Calculated properties

- wurtzite ZnO(0001) with a bridging hydroxyl coverage of 5.6 OH/nm², reaction OH* + N2H4 → NHNH2* + H2O (surface group's replacement), 1.08 nm² cell: r²SCAN+rVV10 (remark: not checked against measurements; the polar slab has an unscreened field; the product isn't quite the equation's) energy of the separated products relative to the separated reactants -0.19 eV, reaction energy ΔE, separated reactants → adsorbed products (before desorption) -1.38 eV, energy needed to release the adsorbed product into the gas phase 1.19 eV